DFT results

At the r²SCAN ΔSCF level, the (Ti_Mo–V_S) defect complex in 2H-MoS2 (space group P63/mmc, hexagonal) (2H polytype, at the measured lattice, charge 0, atom: Mo with 5 S at 2.32 to 2.39 Å, 2.5 Å from the defect) (remark: such values missed their lab check, which had only other elements; the ground state's spin is unsure) shows an E_B(Mo 3d) − E_B(Mo 3d, perfect crystal) of -0.48 eV, an initial-state contribution to the Mo 3d core-level shift relative to the perfect crystal of -0.25 eV and a final-state contribution to the Mo 3d core-level shift relative to the perfect crystal of -0.23 eV.
According to PW6B95-D3(BJ)//ωB97X-D3(BJ), the reactant complex of the gas-phase protolysis MoH2(EtCp)2 + HCOOH → MoH2(EtCp)(HCOO) + EtCpH (singlet; EtCpH: 1-ethylcyclopentadiene) (remark: not checked against measurements) has an enthalpy relative to the separated reactants at 298 K of -39.8 kJ/mol.
According to r²SCAN-D4/SMD//B3LYP-D4, aqueous Si-O scission with the H3PO4/H3O⁺ pair as the etchant (Si(OH)3-OSiH3 cluster for SiO2) (microsolvated by 3 additional H2O, c(preassociated etchant) = 1 mol/L, associative path) (remark: this method missed its lab check) has a Gibbs free energy of association of the separated reactants into the reactant complex at 25 °C of 16.1 kJ/mol, a free energy of TS1 with respect to the isolated reactants at 25 °C (Si–O formation with 2 H transfers) of 65.9 kJ/mol, a Gibbs free energy of the first intermediate (adduct) relative to the separated reactants at 25 °C of 54.7 kJ/mol, a free energy of the hydrogen-transfer transition state TS2 with respect to the isolated reactants at 25 °C of 72.7 kJ/mol, a Gibbs free energy change from the separated reactants to the second intermediate, an adduct, at 25 °C of 67.4 kJ/mol and a Gibbs energy of the third activated complex (breaking of the Si-O bond and transfer of H) minus that of the separated reactants at 25 °C of 70.5 kJ/mol.
At the DD-PBE0 on HSE06 geometries level, Zn_Zr in monoclinic ZrO2 (space group P21/c, monoclinic) (charge -1, spin 1/2, about C1 symmetry, nucleus: O with 3 Zr at 2.15 to 2.24 Å and 1 Zn at 2.34 Å, 2.61 Å from the atom with the most spin) (remark: this charge is never the stable one) shows a ¹⁷O isotropic hyperfine coupling constant of -7.37 MHz, a ¹⁷O dipolar hyperfine coupling T (A∥ = a_iso + 2T) of -7.27 MHz, a ¹⁷O nuclear quadrupole coupling e²Qq/h of -1.01 MHz and a ∫(ρ↑ − ρ↓) dV over the atom's Voronoi cell of 0.041 electrons.
At the r²SCAN on r²SCAN+rVV10 geometries level, the reaction Si-H + HBr → Si-Br + H2 of one molecule with one Si-H bond in H12Si108 model of a-Si:H with 10% H (for a typical Si–H bond of 1.5 Å, d(Si–H) = 1.50 Å and d(Si–Si) = 2.38, 2.39, 2.41 Å at the attacked Si, departing H coordinated to 1 Si) (remark: the same calculation in r2SCAN+rVV10 missed its lab check on reaction energies; a learned potential made the glass; some cells of the glass have a lower form) shows a ΔE_r (free gas + empty glass → reacted glass + free gaseous byproduct, < 0 if favorable) of 0.21 eV.
According to r²SCAN (VASP), interstitial Na at the stacking fault (4,1) on (0001) in SiC (space group P63mc) (4H polytype, Zhdanov numbers counted towards the Si face, charge +1) has a Na Bader charge (lowest site near the fault's middle) of 0.7 e and a shortest Na-C bond length on the energetically lowest site close to the fault's centre of 2.087 angstrom.
At the RPBE//r²SCAN+rVV10 level, the reaction Mn(OCH3)* + Cl* → Mn vacancy + MnCl(OCH3)(g) at a top Mn atom (originally bonded to 5 Cl) on (10-14) MnCl2 surface (1.58 nm^2 surface supercell) (remark: not checked against measurements) shows an etch product desorption energy of 1.25 eV.
At the transition-state theory on r²SCAN+rVV10 level, a Mn adatom on Nb(110) (remark: this method missed its lab check on barriers) shows a rate constant k_hop(25 °C) per path, easiest direction of 4.7e+08 s⁻¹, a rate constant k_hop(100 °C) per path, easiest direction of 2.6e+09 s⁻¹, a rate constant k_hop(250 °C) per path, easiest direction of 1.8e+10 s⁻¹ and a rate constant k_hop(400 °C) per path, easiest direction of 5.2e+10 s⁻¹.
At the r²SCAN on HSE06 geometries level, the (Sc_Hf–Cu_i) defect complex in monoclinic HfO2 (charge -1, spin 1/2, about C1 symmetry, nucleus: Hf with 7 O at 2.09 to 2.30 Å and 1 Cu at 2.58 Å, 2.58 Å from the atom with the most spin) (remark: this charge is never the stable one) shows a ∫(ρ↑ − ρ↓) dV over the atom's Voronoi cell of 0.158 electrons.
At the optB88-vdW//rev-vdW-DF2 level, the reaction Al(N(CH3)2)(Me-amd)* → Al(N(CH3)2)* + Me-amd* on Al/Cu-terminated η2-CuAl(001) (axes b < c < a) (Me-amd: N,N'-dimethylacetamidinate) (remark: this method puts whole depositions too far uphill) shows a surface reaction energy ΔE, each adsorbate in its own cell of -0.20 eV.
At the r²SCAN+rVV10 level, the etch step (*Ge)(*Si)SiCl2 + HCl(g) → (*Ge)SiCl3 + *SiH (HCl breaking the Si-Si back bond; once the site has reacted with 1 HCl) on (2×1)-reconstructed Si0.5Ge0.5(100) surface with each dimer atom terminated by one chlorine atom (supercell cross-section 1.22 nm²) (remark: includes the strain of a crowded layer; one random arrangement of the alloy; other bonds change too) shows an outward dipole moment of the cell with the products adsorbed, relative to the unreacted surface of 0.05 e Å.
According to HSE06 (partly with r²SCAN force constants) + T-matrix and Boltzmann transport, interstitial Pt in zinc-blende InP (space group F-43m) (neutral, 1e20 defects/cm³, 300 K, relaxation-time approximation) (remark: the same calculation in r2SCAN missed its lab check; from a small supercell, whose images affect the defect strongly; rough, as an atom is too loosely held to be harmonic) has a phonon frequency at 50% cumulative lattice thermal conductivity of 1.5 THz and a phonon mean-free-path threshold below which 50% of heat conduction occurs of 110 nm.
At the DFT (PBEsol) level, fluorine impurity at the CSL Σ5 (310)[001] symmetric tilt boundary in fcc aluminum (1.01 nm² per solute atom) (remark: only its sign in r2SCAN was checked against measurements) shows a Rice-Wang embrittlement energy per solute atom, signed negative for embrittlers and positive for cohesion enhancers, solute not redistributed after cleavage of -1.24 eV.
According to DD-r²SCAN, Fe_Si in Si2N2O (space group Cmc21, orthorhombic) (μ_tot(q = 0) = 4 μB, μ_tot(q = -1) = 5 μB) (remark: such values missed their lab check) has an emission FWHM at 0 K for electron capture in charge state 0 of 0.69 eV and an emission linewidth at 0 K for hole capture by the -1 charge state of 0.60 eV.
At the HSE06 on r²SCAN geometries level, a metal with a share of the trapped electrons at an O vacancy (charge 0) in amorphous In-Zn oxide (In:Zn = 5:1) (remark: such values missed their lab check, which had only other elements; a learned potential made the glass; most sites may ionize in a larger cell; some sites aren't minima in HSE06; some sites include a lasting rearrangement of the glass) shows a ¹¹⁵In NMR quadrupolar coupling magnitude abs(C_Q), averaged over 33 In sites of 226 MHz, a minimum magnitude of the ¹¹⁵In quadrupolar coupling constant C_Q over 33 In sites of 83 MHz, a maximum magnitude of the ¹¹⁵In quadrupolar coupling constant C_Q over 33 In sites of 478 MHz, a 1σ variation over 33 In sites in the unsigned ¹¹⁵In NMR quadrupolar coupling C_Q of 86 MHz, a mean magnitude of the ¹¹⁵In quadrupolar coupling constant C_Q over the 9 sites coordinated by 3 O of 266 MHz and a mean magnitude of the ¹¹⁵In quadrupolar coupling constant C_Q over the 17 sites coordinated by 4 O of 202 MHz.
At the r²SCAN+rVV10//rev-vdW-DF2 level, Rh(100): Rh(CF3C(O)CC(CF3)O)(CO)2* -> Rh(CO)2* + CF3C(O)CC(CF3)O* (remark: this method puts whole depositions too far uphill) shows a surface reaction energy ΔE, each adsorbate in its own cell of -0.48 eV.
According to r2SCAN meta-GGA, Hf on Ga's site in zinc-blende GaAs (space group F-43m) (in its lowest form at each charge) has an elastic dipole P at charge +1, Fermi level at the valence band maximum, with P_ij = P δ_ij (positive for expansion of the host) of 6.1 eV.
At the HSE06 hybrid DFT level, Te on Si's site next to Te on Si's site in diamond cubic Si (space group Fd-3m) (net spin 0 μB at charge +2 and 1 μB at charge +1) (remark: it has rearranged away from the named sites; from an extrapolated curve; such barriers missed their lab check, and real ones can be far lower) shows a ΔE_b for electron capture, q = +2 (classical, from potential energy curves along the configuration coordinate) of 0.77 eV.
According to LAK on r²SCAN geometries, a Ga atom (bonded to 5 O; 3.91 Å from the defect) at an O vacancy (charge 0; the missing O was bonded to 3 Ga; nearest metals Ga at 1.5 Å, Ga at 1.6 Å, Ga at 2.6 Å, Ga at 3.5 Å and Zn at 3.5 Å) in amorphous multicomponent oxide with In, Ga and Zn cations in a mole ratio of 1:4:1 (remark: such values missed their lab check; a learned potential made the glass) has a ⁷¹Ga C_Q of 21.6 MHz.
According to r²SCAN on HSE06 geometries, Sc on Mg's site next to Ti on Mg's site in MgO (space group Fm-3m) (charge +1, spin 1, about C2v symmetry, nucleus: Ti with 6 O at 2.13 to 2.16 Å, part of the defect and with the most spin) (remark: transition-metal guests' couplings missed their lab check; the orbital term is left out, and may be large; in a test radical the isotropic part was over 25% off the all-electron value) has a dipolar hyperfine constant T for ⁴⁷Ti (A∥ = a_iso + 2T) of -5.30 MHz.
At the harmonic transition-state theory on rev-vdW-DF2 level, the reaction Ni(tmeda)(C2H4)Cl* → Ni(tmeda)Cl* + C2H4* on Al-terminated NiAl(100) (tmeda: tetramethylethylenediamine) (remark: this method missed its lab check on barriers; an earlier saddle may be higher; further bonds break past the saddle) shows a log10 of the reverse reaction rate per site in s⁻¹ at unit coverages and 300 °C of -3.8.
According to DD-r²SCAN, Mg on In's site next to Mo on In's site in bixbyite In2O3 (space group Ia-3) (in its lowest form at each charge) (remark: not checked against measurements) has a (2+/+) charge transition level above the VBM of 2.24 eV, a pressure coefficient of the (+2/+1) charge transition level with respect to the valence band edge of -11 meV/GPa and a pressure coefficient of the energy separation from the (+2/+1) level up to the CBM of 46 meV/GPa.
At the LAK on r²SCAN geometries level, heavily doped InSb (F-43m) with 3.12% substitution of In by Si ([Si] = 4.5×10²⁰ cm⁻³) (periodic dopant array, charge state q = 0, cell fixed to the undoped r2SCAN+rVV10 lattice, no SOC) (remark: the same calculation in HSE06 missed its lab check; the sampled k-points may miss some valleys) shows an electron Drude effective mass of 0.186 mₑ and an unscreened plasma energy ħω_p of 1.83 eV.
At the HSE06 ΔSCF on r²SCAN geometries level, the (Al_Y–V_O) defect complex in bixbyite Y2O3 (charge +2, on the Y site with 6 O at 2.25 to 2.33 Å, atom: O with 1 Al at 1.85 Å and 3 Y at 2.30 to 2.62 Å, 1.9 Å from the defect) (remark: such values missed their lab check) shows an E_B(O 1s) − E_B(O 1s, perfect crystal) of 1.15 eV.